Q: What does r²SCAN give for R3m-structured InGaZnO4 with 7.7×10²⁰ W atoms per cubic centimeter in place of 6.25% of its Zn atoms (Ga and Zn on distinct layers, neutral supercell dopants, host r2SCAN lattice constants, 3m site symmetry, SOC neglected) (remark: not checked against measurements)?
A: The Fermi level referenced to the CBM in the charged, jellium-compensated undoped cell with as many conduction electrons is 1.423 eV.

Task: estimate the TASK on r2SCAN geometries result for GaSb (space group F-43m) doped with Sn to 1.1×10²¹ cm⁻³ (6.25% substitution of Ga) (non-SOC calculation, ordered array of charge-neutral dopants, undoped r2SCAN+rVV10 cell parameters) (remark: not checked against measurements; the sampled k-points may miss some valleys).
Answer: Fermi level referenced to the CBM in the charged, jellium-compensated undoped cell with as many conduction electrons 0.682 eV

Task: estimate the r²SCAN result for α-Ga2O3 (R-3c) with Ce on 6.25% of the Ga sites (2.6×10²¹ cm⁻³) (periodic array of neutral dopants, at the undoped r2SCAN lattice, no spin-orbit coupling) (remark: not checked against measurements; dopant states pin the Fermi level, so the carrier count is an estimate).
Answer: height of the Fermi level above the conduction band bottom for rigid-band doping of the pure crystal to the same free-electron density 0.491 eV and g(E_F) of the undoped host in the rigid-band model at equal electron concentration 8e+20 per eV per cm³

Q: What does r²SCAN give for InSb (F-43m) with Se replacing 3.12% of the Sb atoms (4.5×10²⁰ cm⁻³) (non-SOC calculation, ordered array of charge-neutral dopants, undoped r2SCAN+rVV10 cell parameters) (remark: not checked against measurements)?
A: The height of the Fermi level above the conduction band bottom for rigid-band doping of the pure crystal to the same free-electron density is 0.942 eV and the g(E_F) of the undoped host in the rigid-band model at equal electron concentration is 2.6e+21 per eV per cm³.

Task: estimate the TASK on r2SCAN geometries result for orthorhombic Pmc2₁ MgZnO2 with Si at 2.6×10²¹ cm⁻³ on 12.5% of Mg sites (ordered alloy supercell, periodic charge-neutral doping, pristine r2SCAN lattice constants, SOC not included) (remark: not checked against measurements).
Answer: Fermi level referenced to the CBM in the charged, jellium-compensated undoped cell with as many conduction electrons 2.185 eV

Task: estimate the TASK on r2SCAN geometries result for R3m-structured InGaZnO4 with 4.9×10²⁰ Ta atoms per cubic centimeter in place of 4% of its Ga atoms (host crystal with unmixed Ga and Zn layers at its undoped r2SCAN lattice constants, regularly spaced neutral dopants, without spin-orbit effects) (remark: not checked against measurements).
Answer: electron Fermi energy referenced to the conduction band edge 1.041 eV

Q: What does LAK on r2SCAN geometries give for Zn2SnO4 (P4122) with Ce on 6.25% of the Zn sites (1.5×10²¹ cm⁻³) (periodic array of neutral dopants, site beside 4 O, at the undoped r2SCAN lattice, site symmetry 2, no spin-orbit coupling) (remark: not checked against measurements)?
A: The height of the Fermi level above the conduction band bottom for rigid-band doping of the pure crystal to the same free-electron density is 1.361 eV and the g(E_F) of the undoped host in the rigid-band model at equal electron concentration is 2.2e+21 per eV per cm³.

Task: estimate the r²SCAN result for CdTe (F-43m) with Cl replacing 1.56% of the Te atoms (2.3×10²⁰ cm⁻³) (non-SOC calculation, ordered array of charge-neutral dopants, undoped r2SCAN+rVV10 cell parameters) (remark: not checked against measurements).
Answer: electron Fermi energy referenced to the conduction band edge 0.726 eV